At the optB88-vdW//r2SCAN+rVV10 level, the reaction O-[C3H9Si]* + ZrCp(NMe2)3 → O-Zr(C5H5)(NMe2)2* + [C3H9Si]NMe2 (ZrCp(NMe2)3 = (cyclopentadienyl)tris(dimethylamido)zirconium) at a full inhibitor layer of (dimethylamino)trimethylsilane (bound by SiMe3(NMe2) + H* → SiC3H9* + C2H7N; 2.5 per nm²) on a-HfO2 with a surface OH coverage of 6.7 per nm² (1.19 nm² cell) (remark: not checked against measurements; one patch of a glass that a learned potential made) shows a reaction energy (from the separated reactants to the separated products) of -0.06 eV.